triclinic LiMnPO₅ (space group P-1, no. 2), neutral Mn vacancy (site 2 of 2), 32-atom cell | DFT-PBEsol | total magnetic moment per cell: 1 Bohr magnetons | largest local spin magnetic moment μ_spin: 2.270 Bohr magnetons
trigonal MoSTe (space group P3m1, no. 156), neutral Mo-on-Te antisite defect (site 1 of 3), 36-atom cell | rVV10 (remark: doubtful) | total magnetic moment per cell: 0.100 Bohr magnetons | largest local spin magnetic moment μ_spin: 0.023 Bohr magnetons
trigonal BaRhSbO₆ (space group P312, no. 149), S on the O site, 16.7% S | DFT-r2SCAN | total magnetic moment per cell: 2 Bohr magnetons | largest local spin magnetic moment μ_spin: 0.893 Bohr magnetons
K3CaHP2O8 (space group C2/m), neutral Ca vacancy, 60-atom cell | DFT (LDA) | total magnetic moment per cell: 1.998 Bohr magnetons | largest local spin magnetic moment μ_spin: 0.174 Bohr magnetons
orthorhombic ScAg₂CoF₇ (space group Imma, no. 74), Ti on the Sc site, 1 in 4 | DFT-HSE06 (remark: not the ground state) | total magnetic moment per cell: 13 Bohr magnetons | largest local spin magnetic moment μ_spin: 2.784 Bohr magnetons
thortveitite (scandium disilicate) (space group C2/m, no. 12), Ni on the Sc site, 1 in 6 | DFT-PBEsol | total magnetic moment per cell: 0.999 Bohr magnetons | largest local spin magnetic moment μ_spin: 0.767 Bohr magnetons
wurtzite magnesium telluride, Nb on the Mg site, 1 in 24 | DFT-PBEsol | total magnetic moment per cell: 3 Bohr magnetons | largest local spin magnetic moment μ_spin: 1.938 Bohr magnetons
LuBi2O4At (space group P4/mmm), Mg substituting for Bi, 1 in 8 | BEEF-vdW (remark: doubtful) | total magnetic moment per cell: 0.003 Bohr magnetons | largest local spin magnetic moment μ_spin: 0.000 Bohr magnetons
triclinic In₂Ga₂SSe₃ (space group P1, no. 1), As on the S site (site 2 of 2), 1 in 4 | rVV10 (remark: doubtful) | total magnetic moment per cell: 0.420 Bohr magnetons | largest local spin magnetic moment μ_spin: 0.047 Bohr magnetons
3R beta-CuCNS (space group R3m, no. 160), Mn on the Cu site, 1 in 8 | vdW-DF2 | total magnetic moment per cell: 3.996 Bohr magnetons | largest local spin magnetic moment μ_spin: 3.355 Bohr magnetons
monoclinic lanthanum niobate (space group P2₁, no. 4), neutral La vacancy, 24-atom cell | SCAN+rVV10 | total magnetic moment per cell: 3 Bohr magnetons | largest local spin magnetic moment μ_spin: 0.666 Bohr magnetons
orthorhombic Cs₂ZnS₂ (space group Ibam, no. 72), Ba on the Cs site, 1 in 12 | SOGGA (remark: doubtful: the moment doesn't fit the electron count, so bands are partly filled on this k-mesh) | total magnetic moment per cell: 0.816 Bohr magnetons | largest local spin magnetic moment μ_spin: 0.046 Bohr magnetons
monoclinic CsGaSe₂ (space group C2, no. 5), neutral Cs vacancy, 32-atom cell | AM05 (remark: doubtful: the moment doesn't fit the electron count, so bands are partly filled on this k-mesh) | total magnetic moment per cell: 0.868 Bohr magnetons | largest local spin magnetic moment μ_spin: 0.107 Bohr magnetons
fcc silver, substitutional Gd dopant, 1 in 27 | WC | total magnetic moment per cell: 6.981 Bohr magnetons | largest local spin magnetic moment μ_spin: 6.957 Bohr magnetons
Cs2KIrF6 (space group Fm-3m), Pb substituting for Ir, 1 in 4 | rMS-RPBEl | total magnetic moment per cell: 1 Bohr magnetons | largest local spin magnetic moment μ_spin: 0.391 Bohr magnetons
tetragonal CsAgCdTe₂ (space group I-4m2, no. 119), Bi on the Te site, 10% Bi | vdW-DF-C09 | total magnetic moment per cell: 0.969 Bohr magnetons | largest local spin magnetic moment μ_spin: 0.346 Bohr magnetons